Simulation summary

Calculations on Ir2FeGa (space group P4/mmm) with r2SCAN yield an average interband contribution to Im(ε) in the 800–2500 nm range of 18.

With r2SCAN, we obtain for MnRhCu2 (space group P4/mmm) an average interband contribution to Im(ε) in the 800–2500 nm range of 35.

Calculations on tetragonal BaPtZn2P (space group I4mm) with r2SCAN yield an average interband contribution to Im(ε) in the 800–2500 nm range of 9.1.

Calculations on monoclinic Ti2Pt4Zn3 (space group C2/m) with r2SCAN yield an average interband contribution to Im(ε) in the 800–2500 nm range of 34.

With r2SCAN, we obtain for ScRhPdPt (space group Pmmm) an average interband contribution to Im(ε) in the 800–2500 nm range of 36.

Calculations on tetragonal TiMo2B2 (space group P4/mbm) with r2SCAN yield an average interband contribution to Im(ε) in the 800–2500 nm range of 44.

With r²SCAN+U, we obtain for tetragonal CrRhO4 (space group I4_1md) an average interband contribution to Im(ε) in the 800–2500 nm range of 12.

Calculations on orthorhombic Hf5ZrIn6 (space group Cmmm) with r2SCAN yield an average interband contribution to Im(ε) in the 800–2500 nm range of 17.

Calculations on orthorhombic Ru3AlGe2 (space group Cmmm) with r2SCAN yield an average interband contribution to Im(ε) in the 800–2500 nm range of 9.7.

Calculations on tetragonal BaMg6Bi4 (space group I4/mmm) with r²SCAN+rVV10 yield an average interband contribution to Im(ε) in the 800–2500 nm range of 9.2.

With r2SCAN, we obtain for ScZr4In5 (space group P4/mmm) an average interband contribution to Im(ε) in the 800–2500 nm range of 20.

Calculations on Rh3Ir2Zn (space group P4/mmm) with r2SCAN yield an average interband contribution to Im(ε) in the 800–2500 nm range of 79.

Calculations on hexagonal Sr2Sn3Bi3 (space group P-62m) with r²SCAN+rVV10 yield an average interband contribution to Im(ε) in the 800–2500 nm range of 16.

With r2SCAN, we obtain for hexagonal SrMgPd (space group P-62m) an average interband contribution to Im(ε) in the 800–2500 nm range of 42.

With r2SCAN, we obtain for tetragonal ScGaAl2 (space group P4/mmm) an average interband contribution to Im(ε) in the 800–2500 nm range of 13.

Calculations on orthorhombic ordered LaIn1.5Ga0.5 (space group Fmmm) with r2SCAN yield an average interband contribution to Im(ε) in the 800–2500 nm range of 19.